Calculated properties

gaseous RhF2(NH2)⁺, quartet, cation of: amidodifluororhodium; ωB97X-D3(BJ) (remark: a ground state's spin is unsure); shortest distance from the central rhodium atom to a ligand fluorine atom: 1.787 Å; maximum centre-to-ligand Rh–F distance: 1.799 Å; Rh–N distance: 1.918 Å; angle F-Rh-F: 172 deg; minimum F-Rh-N angle: 87 deg; θ_max(F–Rh–N): 101 deg